Crystal  Case  Functional  Remark  Ionisation energy [eV]
Ga2SeS  sheet, two layers, turned 180°, S over Se  DFT (LDA)  doubtful  5.52